| Crystal | Symmetry | Functional | Result |
|---|---|---|---|
| AgV3O8 | P21/m | r2SCAN, of the electrons alone, at long wavelengths | optical refractive index 2.475 |
| Ba5Nb4O15 | P-3m1 | HSEsol, of the electrons alone, at long wavelengths | optical refractive index 2.110; optical birefringence 0.121 |